Simulation summary

## NbW2RuC4 (Cmm2)
r²SCAN results
average volume per atom: 10.5 Å^3/atom

## WNbMo4 (P-3m1)
PBEsol results
average volume per atom: 15.7 Å^3/atom